Calculations on the reaction Ir(acac)(CO)2* → Ir(acac)(CO)* + CO* on Ir(211) precovered with 1.6 acac per nm² (1.82 nm² cell, acac: acetylacetonate) with r²SCAN+rVV10//rev-vdW-DF2 (remark: the same calculation in rev-vdW-DF2 missed its lab check on clean surfaces' barriers; the layer has a lower arrangement that the search missed; the layer rearranges into a higher form than its reference, and a lower one may exist; the search may have missed a lower arrangement of the layer) yield an energy of the transition state relative to the gas-phase reactant of -4.07 eV and an energy of the transition state less that on the clean surface, both relative to the gas of 1.02 eV.
With r²SCAN+rVV10//rev-vdW-DF2, we obtain for CH₃CH₂I* dissociation to CH₂CH₂I* + H* on C₂H₅/Ru(0001) with 4.9 C₂H₅ species/nm² (1.02 nm² cell) (remark: the same calculation in rev-vdW-DF2 missed its lab check on clean surfaces' barriers; the layer has a lower arrangement that the search missed; the barrier may be too high, as the path starts above the reactants' lowest state; the search may have missed a lower arrangement of the layer; any barrier to entering the layer is left out) an energy of the transition state relative to the gas-phase reactant of 0.10 eV.